DFT results

We ran HSE06 ΔSCF on r2SCAN+rVV10 geometries on a Cl atom (in Cl4Ta; bonded to Ta, and to Ga of the surface; Cl-Ta 2.40 Å, Cl-surface Ga 2.36 Å; one of 2 alike) of reacted TaCl5 (split into Cl4Ta (on Ga and O) and Cl (on Ga)) on pristine β-Ga₂O₃(010) (adsorbed at an areal density of 0.73/nm²) (remark: its lab check passed, but had no case like this; the surface is metastable, as it has a lower form; other products may be lower) and found that its Cl 2p3/2 BE (vs. E_vac of the adsorbate-free surface, one-point calibration to experiment) is 205.56 eV.
We ran r2SCAN ΔSCF on r2SCAN+rVV10 geometries on a Cl atom (bonded to Ti; one of 3 alike) of intact adsorbed TiCl4 on fluorinated m-HfO₂(1̄11) at a coverage of 18.3 F atoms nm⁻² (adsorbed at an areal density of 0.76/nm²) (remark: its lab check passed, but had no case like this; the surface is metastable, as it has a lower form; partly dissociated, with a bond stretched by over 18%; a bond of the surface opens) and found that its Cl 2p3/2 BE (vs. E_vac of the adsorbate-free surface, one-point calibration to experiment) is 204.96 eV.
We ran RPBE ΔSCF on r2SCAN+rVV10 geometries on a Cl atom (bonded to Ta of the surface) of adsorbed atomic Cl on clean, distorted cubic TaN(100) surface (adsorbed at an areal density of 0.65/nm²) (remark: its lab check passed, but had no case like this; the thin slab distorts; the surface is metastable, as it has a lower form; the slab is probably too thin, so it may be 0.4 eV off) and found that its Cl 2p3/2 BE (vs. EF, one-point calibration to experiment) is 198.50 eV.
When a Cl atom (bonded to 3 Pt of the surface) of the adsorbed product of the step AlCl3 → AlCl2* + Cl* on bare Pt(111) (coverage 0.94 per nm²) is calculated with PBEsol ΔSCF on r2SCAN+rVV10 geometries (remark: its lab check passed, but had no case like this; the program warned about the relaxation's electronic state; the product may have lower forms), the Cl 2p3/2 BE (vs. EF, one-point calibration to experiment) is 198.60 eV.
When an added Cl atom (bonded to 1 Ti at 2.43 Å and 3 Hf at 2.43 to 2.95 Å; 2.2 Å into the monoclinic HfO2(001) from the electrode's outer plane) at Cl on O's site (2.2 Å into the monoclinic HfO2(001) from the electrode's outer plane) in a stack of Ti₃AlC(001)/m-HfO₂(001)/Ti₃AlC(001) stack is calculated with LAK ΔSCF on r2SCAN geometries (remark: atoms' shifts narrowly missed their lab check; one small model of the interface; the stack's own moments are left out; the oxide's binding energies are probably too high), the Cl 2p3/2 core-electron binding energy (CEBE) from the Fermi level, with one-line calibration to experiment is 200.40 eV.
We ran RPBE ΔSCF on r2SCAN+rVV10 geometries on a Cl atom (bonded to 3 Ir of the surface; one of 2 alike) of the adsorbed product of the step WCl4* → WCl3* + Cl* (earlier: WCl5 dissociates at its bond to Cl) on bare Ir(111) (coverage 0.98 per nm²) (remark: its lab check passed, but had no case like this; the product may have lower forms) and found that its Cl 2p3/2 BE (vs. EF, one-point calibration to experiment) is 198.68 eV.
When a Cl atom (in Cl4W; bonded to W; one of 4 alike) of the adsorbed product of the step O-H* + O-WCl5* → (O)2WCl4* + HCl (earlier: WCl6 binds at O-H and loses Cl as HCl) on amorphous SiO₂ surface at a coverage of 4.1 OH per nm² (adsorbed at an areal density of 0.69/nm²) is calculated with PBEsol ΔSCF on r2SCAN+rVV10 geometries (remark: its lab check passed, but had no case like this; one small patch, and a learned potential made the glass; the surface is metastable, as it has a lower form; the product may have lower forms; less sure, as electrons probably drifted into a level that the hole pulls down), the Cl 2p3/2 BE (vs. E_vac of the adsorbate-free surface, one-point calibration to experiment) is 204.64 eV.
We ran r2SCAN ΔSCF on r2SCAN+rVV10 geometries on a Cl atom (in ClMoO2; bonded to Mo) of the adsorbed product of the step Ge-H* + MoO2Cl2 → Ge-MoO2Cl* + HCl on H-capped Ge(111) with H bonded 1:1 to the top-layer Ge atoms (adsorbed at an areal density of 0.80/nm²) (remark: its lab check passed, but had no case like this; the product may have lower forms; less sure, as electrons probably drifted into a level that the hole pulls down) and found that its Cl 2p3/2 BE (vs. E_vac of the adsorbate-free surface, one-point calibration to experiment) is 204.00 eV.
We ran r2SCAN ΔSCF on r2SCAN+rVV10 geometries on a Cl atom (bonded to Si, and to Zr of the surface; Cl-Si 2.15 Å, Cl-surface Zr 2.81 Å) of intact adsorbed SiHCl3 on bare monoclinic-phase ZrO₂ (1̄11) substrate (adsorbed at an areal density of 0.75/nm²) (remark: its lab check passed, but had no case like this; at best metastable, as a reacted form is lower) and found that its Cl 2p3/2 BE (vs. E_vac of the adsorbate-free surface, one-point calibration to experiment) is 204.97 eV.
We ran RPBE ΔSCF on r2SCAN+rVV10 geometries on a Cl atom (bonded to Ti of the surface; one of 2 alike) of reacted GaCl3 (split into ClGa (on Ti) and 2 × Cl (on Ti)) on bare TiN (100) substrate (adsorbed at an areal density of 0.86/nm²) (remark: its lab check passed, but had no case like this; other products may be lower) and found that its Cl 2p3/2 BE (vs. EF, one-point calibration to experiment) is 198.43 eV.
We ran PBEsol ΔSCF on r2SCAN+rVV10 geometries on a Cl atom (bonded to Si) of intact adsorbed SiMeCl3 on clean Mo(110) (adsorbed at an areal density of 0.89/nm²) (remark: its lab check passed, but had no case like this; at best metastable, as a reacted form is lower; the hole is probably overscreened in this small cell; a charge-transfer final state, so the main line may lie higher) and found that its Cl 2p3/2 BE (vs. EF, one-point calibration to experiment) is 200.69 eV.
We ran HSE06 ΔSCF on r2SCAN+rVV10 geometries on a Cl atom (bonded to Al of the surface; accepting 2 H bonds from O) of reacted SiH2Cl2 (split into ClH2Si (on O) and Cl (on Al)) on α-Al₂O₃ with a hydroxylated (11̄02) facet carrying terminal OH at 4.1 nm⁻² and bridged OH at 4.1 nm⁻² (adsorbed at an areal density of 0.82/nm²) (remark: its lab check passed, but had no case like this; other products may be lower) and found that its Cl 2p3/2 BE (vs. E_vac of the adsorbate-free surface, one-point calibration to experiment) is 203.86 eV.